{"formula": "Cs4Te3S3", "sg": "P21", "xc": "r²SCAN+rVV10", "highest AO figure of merit for longitudinal acoustic waves [10⁻¹⁵ s³/kg]": 610.58, "maximum Brillouin figure of merit n⁷p²/(ρv) [10⁻⁹ m² s/kg]": 9620.5, "pressure coefficient of the mean refractive index [10⁻³ per GPa]": 129.94, "maximum stress-optic coefficient [per TPa]": 132.7}
{"formula": "tetragonal CsI2K", "sg": "P4/mmm", "xc": "r²SCAN+rVV10", "highest AO figure of merit for longitudinal acoustic waves [10⁻¹⁵ s³/kg]": 26.46, "maximum Brillouin figure of merit n⁷p²/(ρv) [10⁻⁹ m² s/kg]": 257.5, "pressure coefficient of the mean refractive index [10⁻³ per GPa]": 36.86, "maximum stress-optic coefficient [per TPa]": 8.60}
{"formula": "orthorhombic CuRbS3Te", "sg": "Pbca", "xc": "r²SCAN+rVV10", "highest AO figure of merit for longitudinal acoustic waves [10⁻¹⁵ s³/kg]": 249.16, "maximum Brillouin figure of merit n⁷p²/(ρv) [10⁻⁹ m² s/kg]": 5467.9, "pressure coefficient of the mean refractive index [10⁻³ per GPa]": 69.94, "maximum stress-optic coefficient [per TPa]": 33.1}
{"formula": "triclinic CsI8In4La", "sg": "P1", "xc": "r²SCAN+rVV10", "highest AO figure of merit for longitudinal acoustic waves [10⁻¹⁵ s³/kg]": 739.10, "maximum Brillouin figure of merit n⁷p²/(ρv) [10⁻⁹ m² s/kg]": 3716, "pressure coefficient of the mean refractive index [10⁻³ per GPa]": 132.36, "maximum stress-optic coefficient [per TPa]": 159.81}
{"formula": "tetragonal scheelite bismuth vanadate", "sg": "I4_1/a", "xc": "r²SCAN+rVV10", "highest AO figure of merit for longitudinal acoustic waves [10⁻¹⁵ s³/kg]": 7.43, "maximum Brillouin figure of merit n⁷p²/(ρv) [10⁻⁹ m² s/kg]": 536, "pressure coefficient of the mean refractive index [10⁻³ per GPa]": 6.28, "maximum stress-optic coefficient [per TPa]": 21.13}
{"formula": "monoclinic Na2S4SnZn", "sg": "Pc", "xc": "r²SCAN+rVV10", "highest AO figure of merit for longitudinal acoustic waves [10⁻¹⁵ s³/kg]": 13.86, "maximum Brillouin figure of merit n⁷p²/(ρv) [10⁻⁹ m² s/kg]": 337.3}
{"formula": "monoclinic O9ScV3", "sg": "C2/c", "xc": "r²SCAN+rVV10", "highest AO figure of merit for longitudinal acoustic waves [10⁻¹⁵ s³/kg]": 12.70, "maximum Brillouin figure of merit n⁷p²/(ρv) [10⁻⁹ m² s/kg]": 450.7, "pressure coefficient of the mean refractive index [10⁻³ per GPa]": 17.44, "maximum stress-optic coefficient [per TPa]": 22.01}
{"formula": "nowackiite (As4Cu6S12Zn3)", "xc": "r²SCAN+rVV10", "highest AO figure of merit for longitudinal acoustic waves [10⁻¹⁵ s³/kg]": 9.53, "maximum Brillouin figure of merit n⁷p²/(ρv) [10⁻⁹ m² s/kg]": 1030.8, "pressure coefficient of the mean refractive index [10⁻³ per GPa]": 7.98, "maximum stress-optic coefficient [per TPa]": 33.9}
{"formula": "Cs3BiSe3", "sg": "P213", "xc": "r²SCAN+rVV10", "highest AO figure of merit for longitudinal acoustic waves [10⁻¹⁵ s³/kg]": 145.27, "maximum Brillouin figure of merit n⁷p²/(ρv) [10⁻⁹ m² s/kg]": 764, "pressure coefficient of the mean refractive index [10⁻³ per GPa]": 81.73, "maximum stress-optic coefficient [per TPa]": 30.61}
{"formula": "orthorhombic As3Cs2P4Tl", "sg": "Cmc2_1", "xc": "r²SCAN+rVV10", "highest AO figure of merit for longitudinal acoustic waves [10⁻¹⁵ s³/kg]": 1080.47, "maximum Brillouin figure of merit n⁷p²/(ρv) [10⁻⁹ m² s/kg]": 4095.4, "pressure coefficient of the mean refractive index [10⁻³ per GPa]": 116.64, "maximum stress-optic coefficient [per TPa]": 236.5}
{"formula": "monoclinic Al3N4Y", "sg": "Cm", "xc": "r²SCAN+rVV10", "highest AO figure of merit for longitudinal acoustic waves [10⁻¹⁵ s³/kg]": 0.55, "maximum Brillouin figure of merit n⁷p²/(ρv) [10⁻⁹ m² s/kg]": 64.0, "pressure coefficient of the mean refractive index [10⁻³ per GPa]": -1.23, "maximum stress-optic coefficient [per TPa]": 5.17}
{"formula": "monoclinic PrS3Si", "sg": "P2_1/c", "xc": "r²SCAN+rVV10", "highest AO figure of merit for longitudinal acoustic waves [10⁻¹⁵ s³/kg]": 19.38, "maximum Brillouin figure of merit n⁷p²/(ρv) [10⁻⁹ m² s/kg]": 878, "pressure coefficient of the mean refractive index [10⁻³ per GPa]": 17.79, "maximum stress-optic coefficient [per TPa]": 9.40}
{"formula": "rhombohedral B2BaO7Sb2", "sg": "R32", "xc": "r²SCAN+rVV10", "highest AO figure of merit for longitudinal acoustic waves [10⁻¹⁵ s³/kg]": 17.63, "maximum Brillouin figure of merit n⁷p²/(ρv) [10⁻⁹ m² s/kg]": 492.9, "pressure coefficient of the mean refractive index [10⁻³ per GPa]": 10.71, "maximum stress-optic coefficient [per TPa]": 23.3}
{"formula": "Mg3ZnO4", "sg": "Pm-3m", "xc": "r²SCAN+rVV10", "highest AO figure of merit for longitudinal acoustic waves [10⁻¹⁵ s³/kg]": 0.71, "maximum Brillouin figure of merit n⁷p²/(ρv) [10⁻⁹ m² s/kg]": 6.7, "pressure coefficient of the mean refractive index [10⁻³ per GPa]": -1.96, "maximum stress-optic coefficient [per TPa]": 2.48}
{"formula": "monoclinic O6STi2Tl6", "sg": "P2_1/m", "xc": "r²SCAN+rVV10", "highest AO figure of merit for longitudinal acoustic waves [10⁻¹⁵ s³/kg]": 720.47, "maximum Brillouin figure of merit n⁷p²/(ρv) [10⁻⁹ m² s/kg]": 4184, "pressure coefficient of the mean refractive index [10⁻³ per GPa]": 102.21}
{"formula": "monoclinic K4La4S11SeTl8", "sg": "Pm", "xc": "r²SCAN+rVV10", "highest AO figure of merit for longitudinal acoustic waves [10⁻¹⁵ s³/kg]": 696.60, "maximum Brillouin figure of merit n⁷p²/(ρv) [10⁻⁹ m² s/kg]": 3134.1, "pressure coefficient of the mean refractive index [10⁻³ per GPa]": 87.01}